With r²SCAN, we obtain for Pt₃PdCoNiSi₆ in Pm, No. 6 a density of 10.12 g/cm³, a mean distance to the nearest neighbour of 2.366 Å, a lattice constant a of 4.882 Å, a lattice constant b of 3.333 Å, a lattice constant c of 9.864 Å and a β of the conventional cell of 90.08 °.
With DFT-LDA, we obtain for an atomically thin sheet of Sn₅S₆Se₄ an ionization potential of 6.6 eV.